Calculated properties

formula & system & theory & remark & Fermi level, counted upwards from the conduction band minimum, at which the ion takes two electrons and parts into a neutral O vacancy and a distant ion (charge +1) [eV] \\
\hline
Cl_O defect in a-In-Ga-Zn-O with a cation ratio of In:Ga:Zn = 3:1:1 & on a threefold-coordinated O site with In neighbors at 2.06, 2.06 and 2.17 Å in the pristine host & DFT (r2SCAN) & a learned potential made the glass; not checked against measurements; one site in one model & 0.49 \\